At the DD-RSH-CAM with spin-orbit coupling level, Na$_{2}$CdOF$_{2}$ (I4/mmm, No. 139) shows a calculated excess of the least direct gap over the band gap by DD-RSH-CAM of 2.08 eV. According to DD-RSH-CAM with spin-orbit coupling, strontium peroxide (R-3, No. 148) has a calculated excess of the least direct gap over the band gap by DD-RSH-CAM of 0.02 eV. According to DD-RSH-CAM with spin-orbit coupling, monoclinic indium vanadate (C2/m, No. 12) has a calculated excess of the least direct gap over the band gap by DD-RSH-CAM of 0.10 eV. According to DD-RSH-CAM with spin-orbit coupling, Au$_{2}$AlP$_{3}$S$_{12}$ (P-42m, No. 111) has a calculated excess of the least direct gap over the band gap by DD-RSH-CAM of 0.56 eV. According to DD-RSH-CAM, orthorhombic BeAlBO4 (Pnma, No. 62) has a calculated excess of the least direct gap over the band gap by DD-RSH-CAM of 0.02 eV. According to DD-RSH-CAM with spin-orbit coupling, MgSe (I-43m) has a calculated excess of the least direct gap over the band gap by DD-RSH-CAM of 0.24 eV. At the DD-RSH-CAM with spin-orbit coupling level, Li$_{3}$GaP$_{2}$ (Cmce, No. 64) shows a calculated excess of the least direct gap over the band gap by DD-RSH-CAM of 0.00 eV. According to DD-RSH-CAM with spin-orbit coupling, Zn$_{2}$Ti$_{3}$O$_{8}$ (P2$_{1}$, No. 4) has a calculated excess of the least direct gap over the band gap by DD-RSH-CAM of 0.00 eV. At the DD-RSH-CAM level, zincblende magnesium sulphide shows a calculated excess of the least direct gap over the band gap by DD-RSH-CAM of 0.00 eV. At the DD-RSH-CAM level, aluminum orthophosphate (Pnma, No. 62) shows a calculated excess of the least direct gap over the band gap by DD-RSH-CAM of 0.07 eV. At the DD-RSH-CAM with spin-orbit coupling level, calcite-type strontium carbonate shows a calculated excess of the least direct gap over the band gap by DD-RSH-CAM of 0.12 eV.